Calculations on K2NiFeO4 (I-4) with r2SCAN+U yield a volume of 15.3 Å³/atom.

Calculations on Pb2GaSbO6 (R3) with r2SCAN+rVV10 yield a magnetic moment of 0.00 μB/atom.